Calculated properties

TaN (tantalum nitride) [P-62m, #189], Rh at the Ta position, most favorable crystallographically distinct site
functional: r²SCAN
remark: not checked against measurements; may not be converged with the cell's size
Rh impurity formation energy, referenced to bulk Rh and bulk Ta: 3.38 eV

CuAl2 (copper dialuminide) [I4/mcm, #140], Sc at the Cu position
functional: r²SCAN
remark: not checked against measurements
Sc impurity formation energy, referenced to bulk Sc and bulk Cu: 1.70 eV

Ti2CN [I41/amd], O trapped at a vacancy of N, O next to 6 Ti, including the vacancy's formation, O taken from O2 gas, removed N referred to the pure element
functional: r2SCAN+rVV10 on rescaled r2SCAN geometries
remark: not checked against measurements
E_sol (no ZPE): -1.94 eV
energy of solution corrected for zero-point vibrations using r2SCAN frequencies: -1.92 eV

amorphous SiOₓ with x = 1.5 (modelled as Si44O66), one HF molecule, at one cell's lowest site, centred 2.63 Å from the nearest atom of the undisturbed glass, closest contact H to O 1.70 Å
functional: r2SCAN on r2SCAN+rVV10 geometries
remark: not checked against measurements; the glass is a bond-switching model
insertion energy (from the gas phase, negative when bound): -0.45 eV

PtAl2 [Fm-3m], Ga on Al's site, rich limits set by the pure elements or spontaneous vacancies, ignoring other compounds
functional: RPBE on r2SCAN geometries
remark: not checked against measurements
solution energy of Ga under Pt-rich conditions, relative to bulk Ga: -0.87 eV
solution energy of Ga under Al-rich conditions, relative to bulk Ga: 0.44 eV

NbSi2 [P6222], Ga on Nb's site, rich limits set by the pure elements or spontaneous vacancies, ignoring other compounds
functional: PBEsol on r2SCAN geometries
remark: not checked against measurements
solution energy of Ga under Nb-rich conditions, relative to bulk Ga: 4.08 eV
solution energy of Ga under Si-rich conditions, relative to bulk Ga: 2.10 eV

NbC [Fm-3m], Ca on Nb's site
functional: PBEsol on r2SCAN geometries
remark: not checked against measurements; the ideal crystal is unstable in this method
Ca impurity formation energy, referenced to bulk Ca and bulk Nb: 2.26 eV

Mo2C (dimolybdenum carbide) [Pbcn, #60], Sc at the Mo position
functional: r²SCAN
remark: not checked against measurements
Sc impurity formation energy, referenced to bulk Sc and bulk Mo: -1.08 eV

CoSi2 (cobalt disilicide) [Fm-3m, #225], Be at the Co position
functional: PBEsol on r2SCAN geometries
remark: not checked against measurements
Be impurity formation energy, referenced to bulk Be and bulk Co: 1.51 eV

Ag interstitial in a-SiOCN with 11% H, charge state q = 0, lowest-energy site per supercell, averaged over supercells
functional: r2SCAN+rVV10 on r2SCAN geometries
remark: not checked against measurements; the glass is a bond-switching model
E_sol (ref. bulk Ag): 2.19 eV
solution energy relative to a free silver atom: -0.98 eV

interstitial Ru in amorphous SrTiO3, charge state q = 0, lowest-energy site per supercell, averaged over supercells
functional: r²SCAN
remark: not checked against measurements; a learned potential made the glass
E_sol (ref. bulk Ru): 2.60 eV
solution energy relative to a free ruthenium atom: -3.67 eV

interstitial Co in amorphous HfAl2O5, q = -1, midgap Fermi level, mean over the most stable site in each supercell
functional: HSE06 on r2SCAN geometries
remark: not checked against measurements; a learned potential made the glass; the glass settled further in some cells
solution energy relative to a free cobalt atom: 0.74 eV